Simulation summary

We ran r2SCAN+rVV10 on Ni(SCN)2 in No. 12 and found that its bulk-to-shear modulus ratio is 1.85, its longitudinal sound velocity vL is 4.44 km/s, its speed of sound (transverse waves) is 2.49 km/s, its mean sound speed is 2.77 km/s, its Debye temperature θD is 330 K and its minimum lattice thermal conductivity κ_min is 0.84 W/m·K.
When CsKTe5 in Cm is calculated with r2SCAN+rVV10, the bulk-to-shear modulus ratio is 2.04, the longitudinal sound velocity vL is 2.43 km/s, the speed of sound (transverse waves) is 1.33 km/s, the mean sound speed is 1.48 km/s, the Debye temperature θD is 129 K and the minimum lattice thermal conductivity κ_min is 0.24 W/m·K.
When Ba2NiF6 in No. 139 is calculated with r2SCAN+U, the bulk-to-shear modulus ratio is 2.01, the longitudinal sound velocity vL is 4.55 km/s, the speed of sound (transverse waves) is 2.49 km/s, the mean sound speed is 2.78 km/s, the Debye temperature θD is 336 K and the minimum lattice thermal conductivity κ_min is 0.88 W/m·K.
When NbH10C4OS2Cl3 in No. 1 is calculated with r2SCAN+rVV10, the bulk-to-shear modulus ratio is 1.86, the longitudinal sound velocity vL is 3.11 km/s, the speed of sound (transverse waves) is 1.74 km/s, the mean sound speed is 1.94 km/s, the Debye temperature θD is 245 K and the minimum lattice thermal conductivity κ_min is 0.66 W/m·K.
When Sc4AsPSe2 in No. 10 is calculated with r²SCAN (remark: metallic, and in good metals electrons carry most of the heat), the bulk-to-shear modulus ratio is 1.48, the longitudinal sound velocity vL is 6.13 km/s, the speed of sound (transverse waves) is 3.65 km/s, the mean sound speed is 4.04 km/s, the Debye temperature θD is 443 K and the minimum lattice thermal conductivity κ_min is 1.0 W/m·K.
When SiS in Cmc21 is calculated with r2SCAN+rVV10, the bulk-to-shear modulus ratio is 1.39, the longitudinal sound velocity vL is 5.20 km/s, the speed of sound (transverse waves) is 3.15 km/s, the mean sound speed is 3.48 km/s, the Debye temperature θD is 369 K and the minimum lattice thermal conductivity κ_min is 0.81 W/m·K.
When Ca2PdSi3 in No. 191 is calculated with r²SCAN (remark: metallic, and in good metals electrons carry most of the heat), the bulk-to-shear modulus ratio is 1.50, the longitudinal sound velocity vL is 6.29 km/s, the speed of sound (transverse waves) is 3.74 km/s, the mean sound speed is 4.14 km/s, the Debye temperature θD is 450 K and the minimum lattice thermal conductivity κ_min is 1.0 W/m·K.
When C28H26Mn2N4O10 in No. 2 is calculated with r2SCAN+rVV10, the bulk-to-shear modulus ratio is 3.00, the longitudinal sound velocity vL is 4.24 km/s, the speed of sound (transverse waves) is 2.03 km/s, the mean sound speed is 2.29 km/s, the Debye temperature θD is 323 K and the minimum lattice thermal conductivity κ_min is 1.0 W/m·K.